Computed values

C1 Fe1 Sc1 (Cmmm, #65) / DFT (r2SCAN) / mean atoms-in-molecules (AIM) basin volume for Sc: 10.9 Å3 / mean atoms-in-molecules (AIM) basin volume for Fe: 14.7 Å3 / mean atoms-in-molecules (AIM) basin volume for C: 12.8 Å3
Mg3 Rh4 Sc1 (R-3m, #166) / DFT (r2SCAN) / cell volume per atom: 15 A^3/atom